First-principles data

| Formula | Symmetry | Case | Method | Remark | Result |
|---|---|---|---|---|---|
| rhombohedral Ge3Sn5 | R3m, #160 | - | DFT-r2SCAN | - | mass density 5.490 g/cm^3; avg. NN distance r_NN 2.670 Å; length of lattice vector a 4.421 Å; lattice parameter c 43.51 Å; mean distance d_avg of the 4 nearest atoms from the Sn site 2.748 Å |
| cubic PtAg3 | Pm-3m, #221 | +2% uniaxial strain parallel to [111] | HSEsol | - | DOS within ~0.2 eV of E_F 0.257 states/eV per atom; Fermi-surface average of v_F 10.61 10⁵ m/s; elastic strain energy 2.796 meV/atom; uniaxial stress (tension positive) 3.059 GPa |
| orthorhombic NbPd2 | Immm, #71 | P = 2 GPa | PET-OMat-S (machine-learned potential) | - | V/N 16 Å³ per atom |
| cubic Ba2SrMoO6 | Fm-3m, #225 | - | DFT-PBEsol | - | single-crystal elastic constant C11 241.8 GPa; single-crystal elastic constant C12 51.60 GPa; single-crystal elastic constant C44 10.42 GPa |
| monoclinic Sn5GeSi3C | Cm, #8 | (001)-plane biaxial strain: -1.5% | DFT-r2SCAN | - | longest Si bond length in the first coordination shell 2.621 Å; out-of-plane strain normal to (001) 1.175 % |
| rhombohedral In4P3Sb | R3m, #160 | - | DFT (LDA) | - | formation energy -0.1 eV/atom |
| SnSi3 | Cm | +3% biaxial strain in the (001) plane | mBJ | - | computed band gap 0.8 eV |
| W3Fe5 | P4/mmm | at 1.5 GPa | MACE-MPA-0 (machine-learned potential) | without LO-TO splitting | highest phonon wavenumber at q = 0 (without LO–TO splitting) 207 1/cm |